Simulation summary

| Crystal | Case | Theory | Remark | F 1s BE shift from the 3-atom average of F bonded to Cl in gas-phase ClF3 [eV] |
|---|---|---|---|---|
| hydroxylated monoclinic HfO2(-111), with 2.3 terminal OH and 2.3 bridging OH per nm² | F atom (bonded to 2 Hf of the surface) of reacted ClF3 (split into ClF2 (on Hf) and F (on Hf)), coverage 0.76 per nm² | PBEsol ΔSCF on r²SCAN+rVV10 geometries | not checked against measurements; other products may be lower | -3.33 |